Simulation summary

compound; symmetry; system; method; S off-site displacement [Å]
Cu; Fm3̄m, #225; O_i–S_Cu defect pair, 108-site supercell, 3.19 Å apart, sharing no host neighbours, O beside 6 Cu; r2SCAN; 0.28